Calculated properties

According to DFT (r2SCAN), orthorhombic YMgCo2Ni2 intermetallic in Imm2 has a net spin moment of 0.56 μB/atom.
According to DFT (r2SCAN), orthorhombic calcium aluminum antimonide (Ca5Al2Sb6) in Pbam has a volume of 29.3 Å³/atom.
At the hybrid DFT (HSE06) level, rhombohedral ZrSn(BO3)2 in R-3 shows a computed energy gap of 4.63 eV.
At the a learned potential, on slabs that it relaxed and DFT didn't level, orthorhombic magnesium iron gallium oxide (MgFeGaO4) in Imma shows an average surface energy of the equilibrium crystal shape from slabs relaxed with a machine-learned potential rather than DFT of 1.595 J/m^2, a fractional contribution of the dominant facet family to the Wulff surface area, using MLFF-relaxed rather than DFT-relaxed slabs of 30 %, a Wulff shape flatness (MLIP-relaxed slabs, no DFT relaxation) of 1, a Wulff shape elongation (MLIP-relaxed slabs, no DFT relaxation) of 1 and a sphericity of the equilibrium crystal shape from slabs relaxed with a machine-learning potential rather than DFT of 0.94.
At the DFT (r2SCAN) level, the NiAs-type scandium monotelluride (10-10) surface shows a r2SCAN E_ads(NH3, molecular) of -1.07 eV.
According to DFT (r2SCAN), tetragonal Co14Pt intermetallic in P42/mnm has a maximum atomic magnetic moment μ_max of 2.06 μ_B, a saturation magnetization of 1.82 T, a magnitude of the spin polarisation P at the Fermi energy of 76 % and a FM stabilisation energy against the most favourable competing order of 115 meV per magnetic atom.
At the DFT (r2SCAN) level, a (100) slab of orthorhombic barium scandium oxide (Ba2Sc2O5) in Pbam shows a surface energy of 0.94 J/m^2.
According to r2SCAN, with faces that a learned potential relaxed and DFT didn't, orthorhombic calcium orthostannate in Pbam has an E_form of a 5 nm particle from MLFF-relaxed slabs not re-relaxed in DFT of -2.593 eV per atom.